Simulation summary

Formula & Symmetry & Case & Functional & Remark & Result \\
\hline
3R-LaCuO$_2$ & - & iron-on-copper substitution ($\mathrm{Fe_{Cu}}$), 1 in 8 & DFT (PBEsol) & - & total spin moment per cell 3 μ_B; largest atomic spin magnetic moment 2.502 μ_B \\
wurtzite CdTe & P6$_3$mc, no. 186 & manganese-on-cadmium substitution ($\mathrm{Mn_{Cd}}$), 1 in 18 & DFT (PBEsol) & - & total spin moment per cell 5 μ_B; largest atomic spin magnetic moment 4.271 μ_B \\
CsMg$_4$PAs$_2$ & P4/mmm, no. 123 & tin-on-phosphorus substitution ($\mathrm{Sn_{P}}$), 1 in 4 & DFT (PBEsol) & - & total spin moment per cell 0.920 μ_B; largest atomic spin magnetic moment 0.156 μ_B \\
orthorhombic CaTiO$_3$ & - & scandium-on-titanium substitution ($\mathrm{Sc_{Ti}}$), 1 in 8 & r2SCAN meta-GGA & - & total spin moment per cell 0.918 μ_B; largest atomic spin magnetic moment 0.063 μ_B \\
pyrite PtN$_2$ & - & fluorine-on-nitrogen substitution ($\mathrm{F_{N}}$), 1 in 16 & DFT (PBEsol) & doubtful: the moment doesn't fit the electron count, so bands are partly filled on this k-mesh & total spin moment per cell 1.029 μ_B; largest atomic spin magnetic moment 0.585 μ_B \\
Sr$_3$CaIrO$_6$ & R$\bar{3}$c, no. 167 & chlorine-on-oxygen substitution ($\mathrm{Cl_{O}}$), 1 in 24 & r2SCAN+D3(BJ) & - & total spin moment per cell 3 μ_B; largest atomic spin magnetic moment 0.525 μ_B \\
ZnTe & - & germanium-on-tellurium substitution ($\mathrm{Ge_{Te}}$), 1 in 16 & PBEsol+D3(BJ) & doubtful: the moment doesn't fit the electron count, so bands are partly filled on this k-mesh & total spin moment per cell 0.889 μ_B; largest atomic spin magnetic moment 0.085 μ_B \\
ordered Hf$_{0.5}$Ti$_{0.5}$GeO$_4$ & Cm, no. 8 & neutral native germanium interstitial ($\mathrm{Ge_{i}}$), 36-atom cell & r2SCAN meta-GGA & - & total spin moment per cell 2 μ_B; largest atomic spin magnetic moment 0.641 μ_B \\
LiB$_6$C & Amm2, no. 38 & neutral boron vacancy ($\mathrm{V_{B}}$) (site 3 of 5), 64-atom cell & r2SCAN+rVV10 & doubtful & total spin moment per cell 0.333 μ_B; largest atomic spin magnetic moment 0.035 μ_B \\
SiO$_2$ & I$\bar{4}$2d, no. 122 & gold-on-silicon substitution ($\mathrm{Au_{Si}}$), 1 in 16 & DFT-LDA & - & total spin moment per cell 1 μ_B; largest atomic spin magnetic moment 0.240 μ_B \\
Ge2Si & P31m & neutral Si vacancy, 36-atom cell & DFT (PBEsol) & doubtful & total spin moment per cell 0.500 μ_B; largest atomic spin magnetic moment 0.092 μ_B \\
OsTlO$_3$ & R$\bar{3}$, no. 148 & neutral oxygen vacancy ($\mathrm{V_{O}}$), 40-atom cell & DFT (PBEsol) & - & total spin moment per cell 0.000 μ_B; largest atomic spin magnetic moment 0.714 μ_B \\
CaFeGaO$_4$ & Cmcm, no. 63 & neutral lithium interstitial defect ($\mathrm{Li_{i}}$), 28-atom cell & N12 & doubtful & total spin moment per cell 0.244 μ_B; largest atomic spin magnetic moment 3.709 μ_B \\
SrGa$_4$O$_7$ & C2/c, no. 15 & calcium-on-gallium substitution ($\mathrm{Ca_{Ga}}$) (site 2 of 2), 1 in 8 & DFT-LDA & - & total spin moment per cell 1 μ_B; largest atomic spin magnetic moment 0.464 μ_B \\
Y3Sc2In2N7 & R3m & neutral H interstitial, 42-atom cell & r2SCAN+D3(BJ) & doubtful & total spin moment per cell 0.374 μ_B; largest atomic spin magnetic moment 0.029 μ_B \\
MoVS$_3$Se & P3m1, no. 156 & tungsten-on-vanadium substitution ($\mathrm{W_{V}}$) (next to 6 S), 1 in 6 & rVV10 & doubtful & total spin moment per cell 3.12 μ_B \\
Pb$_2$SnSTe$_2$ & P3m1, no. 156 & chlorine-on-tellurium substitution ($\mathrm{Cl_{Te}}$) (next to 6 Pb), 1 in 8 & HSE06 hybrid DFT & doubtful & total spin moment per cell 0.500 μ_B; largest atomic spin magnetic moment 0.024 μ_B \\
MgCu$_2$P$_2$O$_8$ & P1, no. 1 & neutral phosphorus on the copper site ($\mathrm{P_{Cu}}$) (site 2 of 2), 26-atom cell & r2SCAN meta-GGA & - & total spin moment per cell 0.000 μ_B; largest atomic spin magnetic moment 0.701 μ_B \\
LiNbO3-type ZnPbO$_3$ & R3c, no. 161 & neutral lead vacancy ($\mathrm{V_{Pb}}$), 40-atom cell & DFT (PBEsol) & - & total spin moment per cell 3.989 μ_B; largest atomic spin magnetic moment 0.337 μ_B \\
Se2S & P21 & Sb substituting for Se (site 2 of 2), 1 in 24 & rVV10 & - & total spin moment per cell 1 μ_B; largest atomic spin magnetic moment 0.231 μ_B \\
MoTe2 & P-6m2 & As substituting for Te (site 2 of 3), 4.17% As & rVV10 & doubtful: the moment doesn't fit the electron count, so bands are partly filled on this k-mesh & total spin moment per cell 0.778 μ_B; largest atomic spin magnetic moment 0.115 μ_B \\
NaLa$_2$FeO$_6$ & R$\bar{3}$, no. 148 & neutral lanthanum vacancy ($\mathrm{V_{La}}$), 30-atom cell & r2SCAN meta-GGA & - & total spin moment per cell 12 μ_B; largest atomic spin magnetic moment 2.470 μ_B \\
ordered InP$_{0.625}$As$_{0.375}$ & P3m1, no. 156 & neutral arsenic vacancy ($\mathrm{V_{As}}$) (site 2 of 3), 48-atom cell & DFT (PBEsol) & doubtful & total spin moment per cell 0.333 μ_B; largest atomic spin magnetic moment 0.030 μ_B \\
ordered GaTe$_{0.5}$Se$_{0.375}$S$_{0.125}$ & P1, no. 1 & lead-on-gallium substitution ($\mathrm{Pb_{Ga}}$) (site 3 of 8), 1 in 16 & r2SCAN+D3(BJ) & doubtful: the moment doesn't fit the electron count, so bands are partly filled on this k-mesh & total spin moment per cell 0.781 μ_B; largest atomic spin magnetic moment 0.127 μ_B \\